a learned potential gives amorphous As24Ge11.5Te64.5 a density of 5.319 g/cm³, a number density of 29.49 atoms/nm³ and a mean coordination of 2.594. r2SCAN+rVV10 gives amorphous Ge13Se55Te32 (remark: a learned potential made the glass) a density of 4.810 g/cm³, a Young's modulus of 15.4 GPa, a mean coordination of 2.33, a mean bond length of 2.506 Å and a formation energy of -0.0197 eV/atom. r2SCAN+rVV10 gives amorphous Si0.64B0.36O1.463N0.238 (remark: a learned potential made the glass) a density of 2.166 g/cm³, a Young's modulus of 62.2 GPa, a mean coordination of the cations of 3.60, a mean bond length of 1.567 Å and a formation energy of -2.51 eV/atom. r2SCAN meta-GGA predicts that amorphous Fe50B25Co20Hf5 (remark: a learned potential made the glass) has a density of 8.182 g/cm³, a mean coordination of 12.0, a mean bond length of 2.458 Å and a formation energy of -0.0497 eV/atom. r2SCAN+rVV10 predicts that amorphous Si0.5La0.39Zr0.11O1.313N0.328 (remark: a learned potential made the glass) has a density of 4.667 g/cm³, a Young's modulus of 92.5 GPa, a mean coordination of the cations of 5.50, a mean bond length of 2.174 Å and a formation energy of -2.99 eV/atom. r2SCAN+rVV10 predicts that amorphous Hf76Si17Al7 oxynitride with 50% N (remark: a learned potential made the glass) has a density of 8.602 g/cm³, a Young's modulus of 169 GPa, a mean coordination of the cations of 5.51, a mean bond length of 2.071 Å and a formation energy of -2.53 eV/atom. r2SCAN meta-GGA predicts that amorphous Ni62Ti38 (remark: a learned potential made the glass) has a density of 7.159 g/cm³, a mean coordination of 12.3, a mean bond length of 2.619 Å and a formation energy of -0.319 eV/atom. r2SCAN+rVV10 gives amorphous 73.4SiO2–13.9B2O3–12.7Al2O3 (mol%) (remark: a learned potential made the glass) a density of 2.170 g/cm³, a Young's modulus of 56.9 GPa, a mean coordination of the cations of 3.82, a mean bond length of 1.603 Å and a formation energy of -2.89 eV/atom.